Simulation summary

r2SCAN with HSE06 band edges gives a native germanium interstitial in ilmenite-type GeMgO3 (No. 148) (in the growth that favours it most) (remark: further charges may be stable) a formation energy at the VBM for charge state +3 of -4.56 eV, a formation energy at the VBM for charge state +2 of -1.44 eV and a formation energy at the VBM for charge state +1 of 3.75 eV.
DFT (r2SCAN) predicts that Ir2LaSc2 (No. 139) has a Vzz at the Ir nucleus of -26.6 ×10²¹ V/m², an Ir quadrupolar asymmetry parameter ηQ of 0.00, an absolute value of eQV_zz/h at the iridium nucleus of 526 MHz and an Ir NQR frequency ν_NQR (highest line) of 263 MHz.
HSE06 with spin–orbit coupling gives p-type carriers in BiF5N2 (No. 71) (remark: The holes are so heavy that they may hop rather than move in bands, which the calculation assumes) a Seebeck coefficient S at T = 900 K and doping concentration 1e+18 cm⁻³ of 898 μV K⁻¹, a Seebeck coefficient S at T = 900 K and doping concentration 1e+19 cm⁻³ of 699 μV K⁻¹, a Seebeck coefficient S at T = 900 K and doping concentration 1e+20 cm⁻³ of 501 μV K⁻¹ and a Seebeck coefficient S at T = 900 K and doping concentration 1e+21 cm⁻³ of 301 μV K⁻¹.
HSE06 with spin–orbit coupling predicts that Hf2Ru3Sb2 (No. 160) has an electrical conductivity per relaxation time σ/τ of the undoped material at 600 K of 0.00083 ×10¹⁸ per Ω m s and an electrical conductivity per relaxation time σ/τ of the undoped material at 900 K of 0.046 ×10¹⁸ per Ω m s.
DFT (r2SCAN) gives ZrMnPt2 (I4/mmm) a Vzz at the Pt nucleus of -10.7 ×10²¹ V/m² and a Pt quadrupolar asymmetry parameter ηQ of 0.00.
DFT (r2SCAN) gives LaN4Sr5 (No. 12) a total DOS at the Fermi energy of 0.12 per eV per atom and a bare linear specific-heat coefficient γb of 2.8 mJ/(mol K²).
dielectric-dependent PBE0 predicts that the a-Ca0.9La0.1O1.05–GaN interface (remark: a learned potential made the glass) has a computed energy gap of the insulator of 5.241 eV.
DFT (r2SCAN) gives NbRu3V2 (No. 51) a hull distance of 66 meV per atom.
r2SCAN with HSE06 band edges predicts that nitrogen at the oxygen position in CaO (in the growth that favours it most) has a formation energy at the VBM for charge state +1 of 0.18 eV.
r2SCAN shifted to the HSE06 gap predicts that Ce3Na4PmS8 (No. 166) has a static refractive index n(0) of 2.07, an electronic dielectric constant of 4.29, a 589 nm refractive index of 2.14, a Δn (long-wavelength limit) of 0.115, a birefringence (λ = 589 nm) of 0.137 and an Abbe number of 19.
DFT (r2SCAN) gives AgF11Ir2 (No. 140) a Vzz at the Ir nucleus of 0.74 ×10²¹ V/m², an Ir quadrupolar asymmetry parameter ηQ of 0.30, an absolute value of eQV_zz/h at the iridium nucleus of 14.6 MHz and an Ir NQR frequency ν_NQR (highest line) of 7.39 MHz.
vdW-DF3-opt2 predicts that AsSb (No. 160) has a heat of formation of 0.0 eV/atom.
r2SCAN+rVV10 predicts that Cs6I2Br3 (C2/m) has a computed minimum direct band gap of 0.70 eV and a computed Eg^SOC of 0.48 eV.
r2SCAN with spin–orbit coupling predicts that Br3HgMn (No. 12) has a μ_orb of Mn (spins ∥ [−0.48 1 0.13]) of 0.013 Bohr magnetons and a μ_orb of Mn (spins ∥ [0.25 1 −0.84]) of 0.013 Bohr magnetons.
hybrid DFT (HSE06) predicts that Nd on Sn's site in Sn2O(SO4) (P-421c) (site 8e at 0.01 0.16 0.13) (remark: 4f levels left out) has a transition level ε(+/3-) measured down from the CBM of 1.01 eV.
r2SCAN+rVV10 gives a film of cubic CdTe (100) on chalcopyrite ZnSnSb2 (100), fit 3 a work of separation W_sep of 1.03 J m-2 and an interface dipole potential step of 0.01 eV.